Simulation summary

freestanding (001)-oriented monoclinic Hf0.5Zr0.5O2 (P21/c) thin film with a thickness of 6 cation layers, Hf and Zr in alternate planes, with 1 × (O replaced by 2 Cl) on each face per 27 Å² cell by PBEsol on r²SCAN+rVV10 geometries (remark: not checked against measurements) -> surface energy (mean of both faces, relative to the crystal and free HCl and H2O at 0 K) 0.66 J/m2, energy relative to the bulk monoclinic (P21/c) phase and free HCl and H2O at 0 K 183.9 meV per cation, energy of the crystal that it was cut from relative to the bulk monoclinic (P21/c) phase 0.1 meV per cation, energy change from the bare film (per O replaced by 2 Cl, taking up HCl and giving off H2O, negative if favorable) -1.586 eV, magnitude of the difference between its faces' vacuum levels 0.37 eV
adsorbed acac layer on Al/Co-terminated CoAl(110), 1.6 nm² cell, acac: acetylacetonate by rev-vdW-DF2 (remark: not checked against measurements; the program warned about an electronic state) -> mean formation energy per adsorbate (0.6 per nm², against CH4(g), H2O(g) and H2(g)) 3.53 eV, mean formation energy per adsorbate (1.9 per nm², against CH4(g), H2O(g) and H2(g)) 3.54 eV